DFT results

Q: What does HISS give for a missing O atom near the interface of noncrystalline Al2O3 with the β-Ga2O3(-201) surface (in the amorphous Al2O3, 3.1 Å away from interface 1) (remark: one site in one model; shallow levels aren't counted; a lower structure may be missing)?
A: The stable charge across the gap of β-Ga2O3 is 2 e.

Task: estimate the HSE06 result for an O vacancy with added Cl near the interface of amorphous SiO2 on β-Ga2O3(-201) (1.0 Å into the β-Ga2O3 from interface 1) (remark: one site in one model; shallow levels aren't counted).
Answer: stable charge across the gap of β-Ga2O3 1 e